Computed values

1. Mn/1T-PtS2 monolayer with one upper-face S monovacancy (one Mn atom, no substrate), adsorbed from above: r2SCAN+rVV10 (remark: this method missed its lab check) height above the sheet's mid-plane 1.34 Å
2. Sn adatom on free-standing single-layer 1T-PtSe2 with a V_Pt monovacancy, at the saddle point for penetration through the sheet: r2SCAN+rVV10 height above the sheet's mid-plane -1.48 Å, Bader charge of Sn 0.85 e, Hirshfeld moment of Sn 0.08 μB, net spin moment 2 μB, shortest Sn-Pt distance 2.63 Å, shortest Sn-Se distance 2.71 Å
3. GaS monolayer, free-standing, with one top-side S point vacancy and one Mo atom, adsorbed from below: r2SCAN+rVV10 (remark: this method missed its lab check) height above the sheet's mid-plane -3.95 Å
4. Ga/1T-ZrS2 monolayer with one upper-face S monovacancy (one Ga atom, no substrate), at the saddle point for penetration through the sheet: r2SCAN+rVV10 height above the sheet's mid-plane -1.68 Å, Bader charge of Ga 0.32 e, shortest Ga-S distance 2.27 Å, shortest Ga-Zr distance 2.62 Å, deformation energy of the sheet 1.95 eV
5. one Ni atom on free-standing monolayer GaS with one S vacancy in the upper face, where it lands from below: r2SCAN+rVV10 (remark: this method missed its lab check) height above the sheet's mid-plane -2.20 Å
6. single Au atom on Se-deficient freestanding monolayer 1H-WSe2, one Se atom removed from the top surface, at the saddle point for penetration through the sheet: r2SCAN+rVV10 height above the sheet's mid-plane -1.66 Å, Bader charge of Au -0.33 e, Hirshfeld moment of Au 0.07 μB, net spin moment 1 μB, shortest Au-Se distance 2.32 Å, shortest Au-W distance 2.53 Å
7. one Ga atom on substrate-free monolayer 1H-WS2 with a W-centred vacancy including three of its first-shell S atoms (cut from the top face), adsorbed from below: r2SCAN+rVV10 (remark: this method missed its lab check) height above the sheet's mid-plane -2.78 Å
8. one Mo atom on free-standing monolayer 1H-WSe2 with one W vacancy, at its deepest site: r2SCAN+rVV10 height above the sheet's mid-plane 0.00 Å, Bader charge of Mo 1.06 e, Hirshfeld moment of Mo 0.00 μB, net spin moment 0 μB, shortest Mo-Se distance 2.53 Å, shortest Mo-W distance 3.30 Å
9. Cr adatom on free-standing single-layer 1T-PtSe2 with a V_Pt monovacancy, adsorbed from below: r2SCAN+rVV10 (remark: this method missed its lab check; the atom pulls one of the sheet's from its place) height above the sheet's mid-plane 0.26 Å
10. lone ruthenium adatom on suspended monolayer 1H-WSe2 with one oxygen dopant replacing an Se atom of the upper face, adsorbed from above: r2SCAN+rVV10 (remark: this method missed its lab check) height above the sheet's mid-plane 2.60 Å
11. one Co atom on suspended single-layer 1H-WSe2 with a pair of neighbouring V_Se in the upper face, adsorbed from below: r2SCAN+rVV10 (remark: this method missed its lab check) height above the sheet's mid-plane -2.68 Å
12. one Nb atom on free-standing monolayer 1H-NbS2 with one S vacancy in the upper face, at the transition state for passing through: rev-vdW-DF2 height above the sheet's mid-plane -0.85 Å, Bader charge of Nb 1.44 e, Hirshfeld moment of Nb 0.00 μB, net spin moment 0 μB, shortest Nb-S distance 2.34 Å, shortest Nb-Nb distance 2.83 Å
13. single Al atom on freestanding monolayer h-BN with one N vacancy, at the saddle point for penetration through the sheet: r2SCAN+rVV10 height above the sheet's mid-plane -0.44 Å, Bader charge of Al 2.22 e, Hirshfeld moment of Al 0.00 μB, net spin moment 0 μB, shortest Al-N distance 1.86 Å, shortest Al-B distance 2.03 Å
14. one Cr atom on suspended single-layer 1H-WS2 with a pair of neighbouring V_S in the upper face, adsorbed from below: r2SCAN+rVV10 (remark: this method missed its lab check) height above the sheet's mid-plane -3.01 Å
15. one Au atom on substrate-free monolayer 1H-WS2 with a W-centred vacancy including three of its first-shell S atoms (cut from the top face), at the saddle point for penetration through the sheet: r2SCAN+rVV10 height above the sheet's mid-plane -1.29 Å, Bader charge of Au -0.17 e, Hirshfeld moment of Au 0.04 μB, net spin moment 1 μB, shortest Au-S distance 2.46 Å, shortest Au-W distance 2.68 Å
16. one W atom on free-standing monolayer 1T-PtSe2 with one Se vacancy in the upper face, where it lands from below: r2SCAN+rVV10 (remark: this method missed its lab check) height above the sheet's mid-plane -1.97 Å
17. Ca/h-BN free-standing monolayer with a pentagon-heptagon grain boundary, tilt angle 21.8°, homoelemental B-B bonds (one Ca atom), adsorbed from below: r2SCAN+rVV10 (remark: this method missed its lab check) height above the sheet's mid-plane -2.07 Å
18. single Ir atom on S-deficient freestanding monolayer 1H-NbS2, one S atom removed from the top surface, adsorbed from below: rev-vdW-DF2 (remark: the same calculation in r2SCAN+rVV10 missed its lab check) height above the sheet's mid-plane -1.86 Å
19. lone Mo adatom on a suspended h-BN sheet, one layer thick, with one SW defect, at the saddle point for penetration through the sheet: r2SCAN+rVV10 (remark: the atom heals the defect) height above the sheet's mid-plane 0.80 Å, Bader charge of Mo 0.88 e, Hirshfeld moment of Mo 1.01 μB, net spin moment 2 μB, shortest Mo-N distance 1.98 Å, shortest Mo-B distance 2.02 Å
20. Li/1T-ZrS2 monolayer with one upper-face S monovacancy (one Li atom, no substrate), adsorbed from above: r2SCAN+rVV10 (remark: this method missed its lab check) height above the sheet's mid-plane 2.74 Å
21. one Ga atom on free-standing monolayer 1H-MoS2 with O in place of one S of the upper face, where it lands from above: r2SCAN+rVV10 (remark: this method missed its lab check) height above the sheet's mid-plane 3.00 Å
22. Sn/1T-HfSe2 monolayer with one upper-face Se monovacancy (one Sn atom, no substrate), adsorbed from below: r2SCAN+rVV10 (remark: this method missed its lab check) height above the sheet's mid-plane -3.14 Å
23. one Ni atom on free-standing monolayer 1H-MoSe2 with O in place of one Se of the upper face, where it lands from below: r2SCAN+rVV10 (remark: this method missed its lab check) height above the sheet's mid-plane -2.59 Å
24. one Au atom on free-standing monolayer 1H-MoS2 with one S vacancy in the top face, under 2% biaxial tensile strain, adsorbed from above: r2SCAN+rVV10 (remark: this method missed its lab check) height above the sheet's mid-plane 1.87 Å